DFT results

When a normal Si-O bond in the near-interface region of SiO₂ on the polar faces of Al₀.₂₅Ga₀.₇₅N (1.4 Å into the amorphous SiO2 from interface 2, the N face, (000-1), of Al0.25Ga0.75N against SiO2, total charge 0, reaction: Si-O + H2 → Si-H + H-O) is calculated with r²SCAN (remark: one path at one site in one model; the bonds that change differ from those named; not checked against measurements), the TS energy referenced to the separated reactants, neutral site and gas-phase H₂ is 2.95 eV.